First-principles data

| Compound | Symmetry | Theory | Remark | Mixing enthalpy with respect to I4/mmm Cs2SnCl2I2 and I4/mmm Cs2SnBr2I2 [meV per atom] |
|---|---|---|---|---|
| ordered Cs2SnBr0.5Cl1.5I2 | C2/m | TM | doubtful: it includes the strain energy of another functional's geometry | 1.268 |
| Cs2SnBrClI2 | C2/m | GGA-PBEsol | - | 1.692 |